First-principles data

| crystal | symmetry | case | expt. | method | remark | result |
|---|---|---|---|---|---|---|
| CHf₂In | R3m | Zr_Hf (site 1 of 2), on 1 of 14 sublattice sites | - | r²SCAN | - | density of states within about 0.4 eV of the Fermi level 0.275 states/eV per atom |
| NbS₄Te₂W₂ | Cm | - | - | rev-vdW-DF2 | - | calculated band gap 0.00 eV |
| Y2Sc3GaN6 | C2/m | (100) surface, 20.6 Å film | - | SCAN | - | calculated band gap 0.70 eV |
| Bi₂CaS₄ | R-3m | - | - | PBEsol+D3 | - | calculated band gap 1.22 eV |
| TeZn | Pmmn | (010) surface, 13.2 Å slab | bulk TeZn (sphalerite, F-43m): band gap = 2.25 eV (at Γ) | GLLB-SC | - | calculated band gap 2.40 eV |
| Ni₂YZn | Pmma | - | - | HSE06 | - | formation energy -0.39 eV per atom |
| Al₃CuRu₂ | P4/nmm | neutral Bᵢ, vs. pure elements, 24 atoms/cell | - | AM05 | doubtful: it includes the strain energy of another functional's geometry | formation energy 3.00 eV |
| AgAu₃Ca₄Pb₈ | I-42m | - | - | PBEsol | - | volume 25.6 Å³ per atom |